{"formula": "KRbRuSe2Cl4", "sg": "I-4m2", "xc": "DFT (r2SCAN)", "E_form [eV atom⁻¹]": -1.05}